DFT results

Calculations on SrB₂Br₈ (C2/c) with r2SCAN+rVV10 yield an electric field gradient Vzz at Sr of 1.81 ×10²¹ V/m², a (Vxx − Vyy)/Vzz at the Sr site of 0.63, an absolute value of eQV_zz/h at the strontium nucleus of 13.4 MHz, a highest Sr NQR frequency of 2.15 MHz, an electric field gradient Vzz at B of -0.65 ×10²¹ V/m² and a (Vxx − Vyy)/Vzz at the B site of 0.62.

Calculations on La₃NiN (Pnma) with r2SCAN yield an average QTAIM atomic volume of La of 24.9 Å3, an average QTAIM atomic volume of Ni of 28.4 Å3 and an average QTAIM atomic volume of N of 15.5 Å3.

With r2SCAN, we obtain for antiperovskite La₃PbC a CIELAB lightness L* of 72, an a* coordinate in CIELAB color space of -3, a colour coordinate b* of -2 and a CIELAB chroma C* of 4.

Calculations on Zr₆FeS₂ (Pnnm) with r2SCAN yield an average QTAIM atomic volume of Zr of 18.0 Å3, an average QTAIM atomic volume of Fe of 22.1 Å3 and an average QTAIM atomic volume of S of 21.0 Å3.